Relaxed structures from a DFT study of these cases:
- Ge in place of one Co atom in the top plane of the Co/Si-terminated CoSi2(110) surface
- Ge in place of one Co atom 1.9 Å below the Co/Si-terminated CoSi2(110) surface
- Ge in place of one Co atom 3.8 Å below the Co/Si-terminated CoSi2(110) surface

They can include metastable forms, forms that only their symmetry keeps from distorting, and reference structures, such as a clean host or a free molecule. Many lattices were held, and may come from another functional. Learned potentials proposed many of the starting structures, and made any amorphous part.

A slab (23 Co, 1 Ge and 48 Si atoms), relaxed in rev-vdW-DF2 with the first 24 atoms held:
72
Lattice="9.2596 0 0 -3.0865 8.73 0 0 0 23" pbc="T T F"
Si 0.772 1.091 5.5
Co 3.086 1.091 5.5
Si 5.401 1.091 5.5
Co 0 3.274 5.5
Si 2.315 3.274 5.5
Si 6.945 3.274 5.5
Si -0.772 5.456 5.5
Si 3.858 5.456 5.5
Co 6.173 5.456 5.5
Si 0.772 7.639 5.5
Co 3.086 7.639 5.5
Si 5.402 7.639 5.5
Co 0 0 7.39
Si 2.315 0 7.39
Si 6.945 0 7.39
Si -0.772 2.183 7.39
Si 3.858 2.183 7.39
Co 6.173 2.183 7.39
Si 0.772 4.365 7.39
Co 3.087 4.365 7.39
Si 5.401 4.365 7.39
Si -2.315 6.548 7.39
Co 0 6.548 7.39
Si 2.315 6.548 7.39
Si 0.767 1.085 9.299
Co 3.086 1.089 9.276
Si 5.399 1.097 9.293
Co -0.002 3.272 9.276
Si 2.316 3.275 9.291
Si 6.938 3.275 9.293
Si -0.765 5.455 9.293
Si 3.857 5.455 9.291
Co 6.175 5.458 9.276
Si 0.775 7.633 9.293
Co 3.087 7.642 9.276
Si 5.406 7.645 9.299
Co 0 0 11.208
Si 6.934 0.006 11.161
Si 3.838 2.172 11.189
Co 6.156 2.194 11.187
Si 8.479 2.19 11.162
Si 0.768 4.342 11.189
Co 3.087 4.365 11.19
Si 5.405 4.388 11.189
Si -2.305 6.54 11.161
Co 0.017 6.536 11.187
Si 2.336 6.559 11.189
Si -0.761 8.724 11.162
Si 0.75 1.06 13.117
Co 3.043 1.059 13.057
Si 5.385 1.124 13.094
Co -0.016 3.221 13.057
Si 2.319 3.28 13.117
Si 6.908 3.278 13.094
Si -0.735 5.452 13.094
Si 3.854 5.45 13.117
Co 6.189 5.509 13.057
Si 0.788 7.606 13.095
Co 3.131 7.671 13.057
Si 5.423 7.67 13.117
Si 3.81 2.161 14.983
Co 6.128 2.214 14.982
Si 0.767 4.312 14.983
Co 3.086 4.365 14.978
Si 5.406 4.418 14.983
Co 0.045 6.516 14.982
Si 2.363 6.57 14.983
Si 2.591 0.014 15.067
Si -0.851 2.448 15.068
Si 7.024 6.283 15.067
Si 3.582 8.716 15.067
Ge 0 0 15.495

A slab (23 Co, 1 Ge and 48 Si atoms), relaxed in rev-vdW-DF2 with the first 24 atoms held:
72
Lattice="9.2596 0 0 -3.0865 8.73 0 0 0 23" pbc="T T F"
Si 0.772 1.091 5.5
Co 3.086 1.091 5.5
Si 5.401 1.091 5.5
Co 0 3.274 5.5
Si 2.315 3.274 5.5
Si 6.945 3.274 5.5
Si -0.772 5.456 5.5
Si 3.858 5.456 5.5
Co 6.173 5.456 5.5
Si 0.772 7.639 5.5
Co 3.086 7.639 5.5
Si 5.402 7.639 5.5
Co 0 0 7.39
Si 2.315 0 7.39
Si 6.945 0 7.39
Si -0.772 2.183 7.39
Si 3.858 2.183 7.39
Co 6.173 2.183 7.39
Si 0.772 4.365 7.39
Co 3.087 4.365 7.39
Si 5.401 4.365 7.39
Si -2.315 6.548 7.39
Co 0 6.548 7.39
Si 2.315 6.548 7.39
Si 0.769 1.078 9.303
Co 3.087 1.091 9.277
Si 5.404 1.105 9.303
Co 0.003 3.272 9.282
Si 2.327 3.28 9.303
Si 6.951 3.253 9.284
Si -0.75 5.457 9.284
Si 3.836 5.455 9.284
Co 6.173 5.456 9.303
Si 0.76 7.632 9.303
Co 3.084 7.641 9.282
Si 5.395 7.66 9.284
Si 5.363 4.311 11.085
Si -2.277 6.601 11.084
Si 2.33 0.021 11.184
Si 6.92 0 11.172
Si -0.747 2.182 11.172
Si 3.843 2.162 11.184
Co 6.176 2.199 11.224
Si 0.78 4.342 11.172
Co 3.101 4.374 11.225
Co -0.015 6.539 11.225
Si 2.306 6.571 11.172
Co 6.17 8.714 11.225
Co 3.086 1.092 13.047
Co 0.002 3.272 13.053
Co 3.084 7.641 13.053
Si 0.786 1.091 13.164
Si 5.387 1.092 13.164
Si 7.008 3.064 13.172
Si 2.32 3.261 13.165
Si 3.639 5.446 13.173
Si -0.553 5.467 13.173
Ge 6.173 5.456 13.244
Si 0.766 7.652 13.164
Si 5.338 7.848 13.172
Co 9.244 0.008 15.036
Si 2.358 0.061 15.037
Si 3.815 2.122 15.037
Co 6.188 2.175 15.036
Co 3.073 4.377 15.037
Co 0.013 6.535 15.037
Si -0.701 2.241 15.072
Si 0.739 4.278 15.073
Si 2.347 6.635 15.074
Si 3.787 8.671 15.073
Si 5.364 4.314 15.375
Si -2.278 6.6 15.375

A slab (23 Co, 1 Ge and 48 Si atoms), relaxed in rev-vdW-DF2 with the first 24 atoms held:
72
Lattice="9.2596 0 0 -3.0865 8.73 0 0 0 23" pbc="T T F"
Si 0.772 1.091 5.5
Co 3.086 1.091 5.5
Si 5.401 1.091 5.5
Co 0 3.274 5.5
Si 2.315 3.274 5.5
Si 6.945 3.274 5.5
Si -0.772 5.456 5.5
Si 3.858 5.456 5.5
Co 6.173 5.456 5.5
Si 0.772 7.639 5.5
Co 3.086 7.639 5.5
Si 5.402 7.639 5.5
Co 0 0 7.39
Si 2.315 0 7.39
Si 6.945 0 7.39
Si -0.772 2.183 7.39
Si 3.858 2.183 7.39
Co 6.173 2.183 7.39
Si 0.772 4.365 7.39
Co 3.087 4.365 7.39
Si 5.401 4.365 7.39
Si -2.315 6.548 7.39
Co 0 6.548 7.39
Si 2.315 6.548 7.39
Si 0.773 1.074 9.291
Co 3.089 1.095 9.276
Si 5.41 1.118 9.307
Co 0.016 3.264 9.294
Si 2.337 3.291 9.307
Si 6.946 3.264 9.282
Si -0.77 5.45 9.267
Si 3.849 5.454 9.282
Co 6.173 5.456 9.303
Si 0.755 7.634 9.291
Si 5.395 7.638 9.267
Co 3.072 7.65 9.294
Si 3.857 2.18 11.146
Si -0.78 8.719 11.14
Si 6.924 0.03 11.171
Si -0.756 2.152 11.164
Co 6.178 2.237 11.22
Si 0.808 4.356 11.17
Co 3.136 4.388 11.22
Si 5.428 4.403 11.211
Co -0.042 6.523 11.178
Si 6.913 6.503 11.243
Si 2.282 6.552 11.164
Co 6.163 8.682 11.178
Co 3.08 1.082 12.985
Co -0.039 3.299 13.038
Co 3.123 7.61 13.04
Si 0.763 1.105 13.069
Si 5.405 1.079 13.102
Si 6.934 3.248 13.127
Si 2.301 3.273 13.102
Si 3.838 5.437 13.127
Si -0.787 5.463 13.08
Si 0.787 7.635 13.069
Si 5.413 7.627 13.08
Ge 5.576 4.613 14.804
Si 6.917 0.028 14.947
Si 3.72 1.986 14.942
Si 8.479 2.156 14.934
Si 0.804 4.346 14.949
Co -0.004 6.533 14.897
Si 2.289 6.527 14.931
Si -2.292 6.582 14.865
Co 6.16 8.723 14.897
Co 6.13 2.183 15.007
Co 3.099 4.323 15.007
Si -0.773 8.728 14.953
Si 4.64 3.288 16.636

A slab (23 Co, 1 Ge and 48 Si atoms), relaxed in rev-vdW-DF2 with the first 24 atoms held:
72
Lattice="9.2596 0 0 -3.0865 8.73 0 0 0 23" pbc="T T F"
Si 0.772 1.091 5.5
Co 3.086 1.091 5.5
Si 5.401 1.091 5.5
Co 0 3.274 5.5
Si 2.315 3.274 5.5
Si 6.945 3.274 5.5
Si -0.772 5.456 5.5
Si 3.858 5.456 5.5
Co 6.173 5.456 5.5
Si 0.772 7.639 5.5
Co 3.086 7.639 5.5
Si 5.402 7.639 5.5
Co 0 0 7.39
Si 2.315 0 7.39
Si 6.945 0 7.39
Si -0.772 2.183 7.39
Si 3.858 2.183 7.39
Co 6.173 2.183 7.39
Si 0.772 4.365 7.39
Co 3.087 4.365 7.39
Si 5.401 4.365 7.39
Si -2.315 6.548 7.39
Co 0 6.548 7.39
Si 2.315 6.548 7.39
Si 0.817 1.156 9.185
Si 5.356 7.574 9.185
Co 3.084 1.09 9.291
Si 5.396 1.12 9.294
Co -0.001 3.272 9.292
Si 2.329 3.294 9.309
Si 6.915 3.268 9.295
Si 3.844 5.436 9.308
Si -0.742 5.462 9.295
Co 6.174 5.458 9.291
Si 0.777 7.611 9.294
Co 3.089 7.64 9.291
Si 2.52 0.006 11.205
Si 3.85 2.188 11.224
Co 6.165 2.188 11.234
Si -0.835 2.377 11.205
Si 0.78 4.36 11.223
Co 3.087 4.365 11.213
Si 5.393 4.371 11.223
Si 7.009 6.353 11.204
Co 0.009 6.543 11.234
Si 2.323 6.542 11.224
Si 3.653 8.724 11.205
Ge 0 0 11.321
Co 3.07 1.079 13.085
Co -0.005 3.254 13.084
Co 6.178 5.478 13.084
Co 3.103 7.652 13.085
Si 5.397 1.118 13.212
Si 2.332 3.298 13.168
Si 6.919 3.271 13.211
Si 3.841 5.433 13.168
Si -0.746 5.461 13.211
Si 0.776 7.613 13.213
Si 0.822 1.161 13.469
Si 5.351 7.571 13.469
Co 3.086 4.365 15.029
Si 2.406 0.038 15.131
Si 3.813 2.137 15.062
Co 6.156 2.196 15.061
Si -0.77 2.278 15.126
Si 0.744 4.311 15.059
Si 5.429 4.422 15.059
Co 0.015 6.536 15.062
Si 6.942 6.453 15.126
Si 2.359 6.594 15.063
Si 3.767 8.694 15.131
Co 0 0.001 15.166
